Calculated properties

When BiAg<sub>3</sub>Au<sub>4</sub> (Pmma, orthorhombic) is calculated with HSE12s (remark: doubtful), the density of states within about 0.4 eV of the Fermi level is 0.235 states/eV per atom.

We ran GGA-PBEsol on a neutral native silicon interstitial in Al<sub>4</sub>PtSi (R-3m, rhombohedral) (24-atom cell) (remark: doubtful) and found that its density of states within about 0.4 eV of the Fermi level is 0.268 states/eV per atom.

When CuPt<sub>2</sub>Mo<sub>4</sub>Nb (P-4m2, tetragonal) is calculated with HSE06, the density of states within about 0.4 eV of the Fermi level is 0.568 states/eV per atom.

We ran MS-PBEl on Pd<sub>4</sub>NiIr (Amm2, orthorhombic) and found that its density of states within about 0.4 eV of the Fermi level is 1.163 states/eV per atom, its spin polarisation near the Fermi level is -12.27 % and its largest spin moment on one atom is 1.268 μB.

When Zr substituting for Ti in TiV5W2 (I4/mmm) (1 in 4) is calculated with rev-vdW-DF2, the density of states within about 0.4 eV of the Fermi level is 1.396 states/eV per atom.

When a neutral missing tellurium atom (site 3 of 4) in W<sub>3</sub>NbSe<sub>4</sub>Te<sub>4</sub> (P3m1, trigonal) (36-atom cell) is calculated with rev-vdW-DF2, the density of states within about 0.4 eV of the Fermi level is 0.203 states/eV per atom.

When an antimony-on-sulfur substitution in MnZn<sub>2</sub>AgS<sub>4</sub> (I-42m, tetragonal) (1 in 16) is calculated with rev-vdW-DF2, the density of states within about 0.4 eV of the Fermi level is 0.289 states/eV per atom, the spin polarisation near the Fermi level is 79.78 %, the net spin moment of the cell is 14.97 μB and the largest spin moment on one atom is 3.734 μB.

When neutral hydrogen at an interstitial site in Ga<sub>6</sub>Ni<sub>4</sub>Ba (P-6m2, hexagonal) (33-atom cell) is calculated with HISS, the density of states within about 0.4 eV of the Fermi level is 0.271 states/eV per atom.

We ran vdW-DF-C09 on TiKF<sub>2</sub>Cl<sub>2</sub> (P4/mmm, tetragonal) and found that its density of states within about 0.4 eV of the Fermi level is 0.402 states/eV per atom, its spin polarisation near the Fermi level is 96.00 % and its largest spin moment on one atom is 0.913 μB.

When As substituting for Mn in Heusler MnCo2Si (Fm-3m) (1 in 8) is calculated with HSE06, the density of states within about 0.4 eV of the Fermi level is 0.239 states/eV per atom, the spin polarisation near the Fermi level is 26.68 %, the net spin moment of the cell is 38.61 μB and the largest spin moment on one atom is 3.547 μB.

When SnNiNb (F-43m, cubic) is calculated with LDA, the density of states within about 0.4 eV of the Fermi level is 1.183 states/eV per atom.

We ran HSE06 on a scandium-on-titanium substitution in Al<sub>9</sub>NbTi<sub>2</sub> (I4/mmm, tetragonal) (1 in 8) and found that its density of states within about 0.4 eV of the Fermi level is 0.285 states/eV per atom.